- ZrRuP2 (P63/mmc): r2SCAN+rVV10 ΔHf -0.84 eV atom⁻¹